DFT results

## HfPt$_2$SSe$_5$ in P3m1, trigonal
r2SCAN+rVV10 results
remark: without LO-TO splitting
top optical phonon: 318 cm-1

## MgTe$_6$Zn$_5$ in P3m1, trigonal
r2SCAN results
remark: without LO-TO splitting
top optical phonon: 289 cm-1

## Mn4Fe2GeSi in P-4m2, at 16 GPa
PET-OMat-S (machine-learned potential) results
remark: without LO-TO splitting
top optical phonon: 400 cm-1

## InGaAl2Sb3As in Cm
PET-OMat-S (machine-learned potential) results
remark: without LO-TO splitting
top optical phonon: 316 cm-1

## AlCu in Pmmm, orthorhombic, constrained to the PtAl lattice
PET-OMAD-S (machine-learned potential) results
remark: doubtful: this method may have relaxed the cell to another structure than the given one; without LO-TO splitting
top optical phonon: 192 cm-1

## Hg$_2$MgS$_6$Zn$_3$ in P3m1, trigonal, at 1.5 GPa
r2SCAN results
remark: without LO-TO splitting
top optical phonon: 400 cm-1

## B$_2$GeO$_6$Pb in R$\bar{3}$, rhombohedral, constrained to the CaB$_2$GeO$_6$ lattice
HSE06 results
remark: without LO-TO splitting
top optical phonon: 1337 cm-1

## AlNiTa in Imma, orthorhombic
HSEsol results
remark: without LO-TO splitting
top optical phonon: 537 cm-1

## Al$_7$As$_2$P$_3$Sb$_2$ in R3m, rhombohedral
r2SCAN results
remark: without LO-TO splitting
top optical phonon: 459 cm-1

## S$_3$Se$_3$Ti$_2$Zr in P3m1, trigonal, at 2 GPa
rVV10 results
remark: without LO-TO splitting
top optical phonon: 339 cm-1

## AlCuPt$_2$ in Pmmm, orthorhombic
HSE06 results
remark: without LO-TO splitting
top optical phonon: 300 cm-1

## chalcopyrite GeMgSb$_2$
PET-OMAD-S (machine-learned potential) results
remark: without LO-TO splitting
top optical phonon: 253 cm-1